Computed values

We ran HISS+SOC on the Cd5 S4 Se1(100) surface in I-4, No. 82 (4.6 Å slab) and found that its calculated minimum direct band gap is 2.987 eV. When a neutral Be_i center in Be1 O1 in P6_3/m, No. 176 (Be-rich case, periodic cell with 36 atoms) is calculated with DFT (PBEsol), the defect formation energy is 2.52 eV. We ran HSE06 hybrid DFT on the Ni2 Sb2 Y1(100) surface in P4/nmm, No. 129 (6.5 Å slab) (remark: doubtful: it includes the strain energy of another functional's geometry) and found that its E_surf is 0.91 J/m2. We ran BEEF-vdW on the Ag2 Au5 Cu1(100) surface in I4/mmm, No. 139 (10.0 Å slab) (remark: doubtful: it includes the strain energy of another functional's geometry) and found that its E_surf is 0.88 J/m2. We ran DFT (PBEsol) on CaMg6Y2 in P6/mmm and found that its lowest q = 0 optical phonon frequency ν_opt (minus sign if imaginary) is 86.25 cm-1. We ran DFT (PBEsol) on the Ni5 Pd4(110) surface in I4/mmm, No. 139 (11.0 Å slab) and found that its E_vac − E_F is 5.10 eV. We ran HSE12 on Be5 Mg1 Ni1 O8 in Immm, No. 71 and found that its calculated E_g is 3.96 eV. We ran PET-OMat-S+D3(BJ) (machine-learned potential) on a neutral Li_i center in portlandite (CaH2O2) (relative to the pure elements, supercell of 70 atoms) and found that its defect formation energy is -1.12 eV. We ran BEEF-vdW on an I_Se center (next to 4 Hg) in Hg3 S5 Se3 Zn5 in P3m1, No. 156 (sublattice concentration 1/9) (remark: doubtful: the moment doesn't fit the electron count, so bands are partly filled on this k-mesh) and found that its calculated HOMO-LUMO gap is 0.000 eV. We ran r2SCAN+rVV10 on La substituting for Ba in Ba2OsInO6 in Fm-3m (1 in 8) (remark: not the ground state) and found that its net spin magnetization integrated over the cell is 11 μ_B and its maximum spin magnetic moment on a single atom is 1.502 μ_B. When the La3 Mn2 N5(010) surface in Immm, No. 71 (7.5 Å slab) is calculated with HSE12s (remark: not the ground state), the magnetic moment is 0.64 μB per atom. We ran DFT (PBEsol) on Cr substituting for Ca in titanite-type CaGe2O5 in C2/c (1 in 4) and found that its net spin magnetization integrated over the cell is 3.931 μ_B and its maximum spin magnetic moment on a single atom is 3.149 μ_B. When an ultrathin sheet of Se1 Si1 in Cmc2_1, No. 36 (layer count 1) is calculated with r2SCAN+D3(BJ), the direction-averaged hole mass m_h (harmonic mean) is 0.985 m_e. When Cr6IrRh in Pm-3 is calculated with vdW-DF3-opt2, the average DOS within approximately ±0.4 eV of the Fermi level is 1.407 states/eV per atom. When Hf3ZrTi4Al6 in Imm2 is calculated with DFT (PBEsol), the volume is 17.4 Å³/atom. We ran HSE06 hybrid DFT on a Se_O center (site 2 of 3) in Hg1 O4 Zn3 in Pmn2_1, No. 31 (sublattice concentration 1/16) (remark: doubtful) and found that its calculated widest band gap in the vicinity of the Fermi level is 1.087 eV. When an Al_Pd center in C11b Ti2Pd (sublattice concentration 1/9) is calculated with r2SCAN meta-GGA, the average DOS within approximately ±0.4 eV of the Fermi level is 0.734 states/eV per atom. When La2 Mg1 Ni4 Sb3 in P-4m2, No. 115 is calculated with r2SCAN meta-GGA, the lattice constant a is 4.390 Å and the unit cell dimension c is 10.28 Å. When an In_Ge center in Al1 Ge1 Ta6 in Pm-3, No. 200 (sublattice concentration 1/4) is calculated with DFT (PBEsol), the average DOS within approximately ±0.4 eV of the Fermi level is 1.054 states/eV per atom. We ran r2SCAN+D3(BJ) on a neutral V_Zr center in Hf2 S4 Te2 Zr1 in P3m1, No. 156 (relative to the pure elements, supercell of 36 atoms) and found that its defect formation energy is 5.19 eV. When the (100) surface of Y3Co in Pnma (10.3 Å film) is calculated with MS1, the average DOS within approximately ±0.2 eV of the Fermi level is 0.998 states/eV per atom. We ran r2SCAN meta-GGA on the C1 Ge4 Sn1(100) surface in I-4m2, No. 119 (hydrogen-terminated film, 3.8 Å thick) and found that its EA is 3.90 eV. We ran SOGGA on the Ca1 Sn2 Te3(11-20) surface in P-3m1, No. 164 (11.1 Å slab) and found that its VBM depth below vacuum is 4.18 eV. We ran DFT (PBEsol) on the Ta1 W6(10-10) surface in R-3, No. 148 (10.3 Å slab) and found that its E_vac − E_F is 4.61 eV. When Si substituting for Ga in Mg2Ga2Al3 in C2/m (1 in 8) is calculated with HSE03, the average DOS within approximately ±0.4 eV of the Fermi level is 0.262 states/eV per atom. We ran r2SCAN meta-GGA on a S_Se center in Pb3 Se1 Zr5 in P6_3/mcm, No. 193 (sublattice concentration 1/4) and found that its ΔE_sub is -0.84 eV. When a Li_Bi center (site 1 of 2) in rhombohedral BaBiO3 (sublattice concentration 1/6) is calculated with PET-OMat-S+D3(BJ) (machine-learned potential), the ΔE_sub is 0.54 eV. When HfZr3Mo2Si4 in Amm2 is calculated with r2SCAN meta-GGA, the average distance from Zr to its 6 nearest neighbors is 2.750 Å. When Au1 Br2 Li1 in R-3m, No. 166 is calculated with DFT (PBEsol), the direction-averaged hole mass m_h (harmonic mean) is 1.199 m_e. We ran r2SCAN meta-GGA on the Rh1 Ta5(010) surface in Cmmm, No. 65 (20.3 Å slab) and found that its calculated E_g is 0.00 eV. We ran DFT (PBEsol) on the (10-11) surface of CaO in P63/mmc (8.3 Å film) and found that its EA is 2.87 eV. In the lab, CaO (Fm-3m) shows an electron affinity of 1 eV. We ran DFT-LDA on the In1 Pt2 Sb1 Sr1(010) surface in P2_1/m, No. 11 (9.0 Å slab) and found that its average DOS within approximately ±0.2 eV of the Fermi level is 0.512 states/eV per atom.